DFT (r2SCAN) run on hexagonal Ag1 Pb1 Pr1 (P63mc) finished: abs. cross section per particle volume (small sphere in water, 400–700 nm) = 12 μm²/μm³, abs. cross section per particle volume (small sphere in water, 700–1350 nm) = 2.9 μm²/μm³
hybrid DFT (HSE06) run on β-cryolite (Na3AlF6) (Immm) finished: calculated minimum direct band gap = 8.32 eV, calculated E_g (with SOC) = 8.31 eV